Simulation summary

RPBE//rev-vdW-DF2 run on reaction HfCp2Cl2(g) + 0.7674 Si2H6(g) → HfSi(s) + 1.581 CpH(g) + 0.5349 SiCl2(g) + 1.047 C2H4(g) + 0.9302 HCl(g) (remark: this method missed its lab check, putting depositions too far uphill) finished: ΔE_elec of reaction = 2.65 eV, ΔG_rxn (200 °C, each gas at 1 bar) = 1.04 eV, ΔG_rxn (300 °C, each gas at 1 bar) = 0.69 eV, ΔG_rxn (400 °C, each gas at 1 bar) = 0.35 eV
rev-vdW-DF2 run on Ni(dmap) adsorbed on Ni/Si-terminated NiSi(111) precovered with 10.4 O per nm², 1.54 nm² cell, dmap: 1-dimethylamino-2-propoxide (remark: the surface itself rearranges; the layer rearranges into a lower form than its reference; the layer has a lower arrangement that the search missed; may include a further rebuilding of the surface) finished: Ni–N bond distance in the adsorbate = 2.08 angstrom, C–N bond distance in the adsorbate = 1.49 angstrom
HSE06 on r²SCAN+rVV10 geometries run on polar o-ZrO₂ co-doped on the cation sublattice with Ba (3.12%) and W (3.12%), σ = 0, one Zr₃₀BaWO₆₄ SQS supercell, coherent polarization reversal with polar/spacer layer exchange finished: calculated band gap (at the transition state) = 4.17 eV
ωB97M-V/SMD//B3LYP-D4 run on Si-O bond breaking by OH⁻(aq) in SiO₂ modeled as a SiF₃-OSi(OH)₃ cluster, etchant at 1 mol/L, no additional explicit waters, associative path (remark: this method missed its lab check; with so few waters the separated reactants lie too high, so the etchant seems too reactive) finished: electronic energy of the entrance-channel complex relative to the separated-reactant asymptote = -103.2 kJ/mol, electronic energy change from the isolated reactants to the first TS (silicon–oxygen bond formation and hydrogen transfer) = -101.6 kJ/mol, electronic energy of the adduct intermediate relative to the separated reactants = -184.0 kJ/mol, E_elec(TS2, Si–O breaking and H transfer) − E_elec(separated reactants) = -89.6 kJ/mol, electronic energy of the post-reactive complex measured from the reactants at infinite separation = -131.9 kJ/mol
r²SCAN+rVV10 run on clean Al(111), band of the rock of CH3 bonded to N (mixed with the antisymmetric deformation of CH3 bonded to N; the highest in wavenumber of 3 such; 4 modes per cell) at the reacting site after the step Hf(NMe2)4 → Hf(NMe2)3* + NMe2*, cell area 1.1 nm² (remark: the product may have lower forms) finished: assigned motion's contribution to the vibrational band = 67 %
HSE06 on r²SCAN geometries run on a-InGaZnO (In:Ga:Zn = 1:4:1), Ga atom (bonded to 5 O; to 4 O without the defect; 2.53 Å from the defect) at interstitial H (charge -1; as a hydroxyl; nearest metals Zn at 2.4 Å, Ga at 2.5 Å, Zn at 2.6 Å, Ga at 2.6 Å and In at 3.1 Å) (remark: such values missed their lab check; a learned potential made the glass; metals trap two of the electrons, and in HSE06 such forms are almost never as stable as charge +1; includes a lasting rearrangement of the glass) finished: NQCC C_Q for Ga-71 = 15.3 MHz
r²SCAN run on initially bare TiN(100), then modified (N replaced by 3 F: 1.4 per nm²), recoil ejection of Ti from the surface, kick along the outward normal to the Ti atom, which has 4 Ti-N and 1 Ti-F bonds to the surface and lies 2.04 Å below the highest atom, 0.71 nm² cell at 0 K (remark: not checked against measurements; the free atom's calculated spin isn't the real one's) finished: single-point removal energy of neutral Ti with no geometry optimization = 8.38 eV
rev-vdW-DF2 run on bare Mo(110), band of the symmetric C-H stretch of CH3 bonded to C (2 modes per cell) at the reacting site after the step AlMe2(OiPr) → AlMe(OiPr)* + Me*, 1.1 nm² cell (remark: not checked against measurements; the product may have lower forms) finished: absolute IR intensity A per cell (E-field perpendicular to the surface) = 3.2 km/mol
ωB97X-D3(BJ) run on gas-phase protonolysis TS for SnCl₂I₂ + HI → SnClI₃ + HCl, on the singlet potential energy surface finished: magnitude of the imaginary vibrational frequency = 641 cm^-1, Σq_Hirshfeld (atoms of reactant 1) = 0.00 e
optB86b-vdW on r²SCAN geometries run on RhSi (Pnma), Ir diffusion via vacancies, replacing rhodium, paired with a rhodium vacancy, b the shortest and c the longest axis (remark: the same calculation in r2SCAN missed its lab check) finished: Ea for diffusion at constant cv = 2.71 eV
rev-vdW-DF2 run on Mo(PF₃)₆ adsorbed on the silicon-terminated (112) face of tetragonal MoSi₂ already covered with 2.4 hydrogen atoms per square nanometer, surface cell area 1.65 nm² (remark: this method missed its lab check on clean surfaces) finished: chemisorption or physisorption energy (negative if bound) = -0.55 eV, adsorption energy penalty vs. the clean surface (positive = weaker binding) = -0.03 eV
r²SCAN run on Cu at the Σ9 (114)[1-10] symmetric tilt boundary in face-centred cubic Ir, substitutional (Ir replaced), solute loading 3.19 atoms per nm² (remark: a lower structure may exist) finished: nearest-neighbor Cu-Ir distance (shortest) = 2.52 angstrom, minimum Cu–Cu separation = 2.72 angstrom, Bader partial charge on the Cu solute = 0.32 e, extra boundary-normal displacement of the grains compared with the clean boundary (positive = expansion) = -0.09 angstrom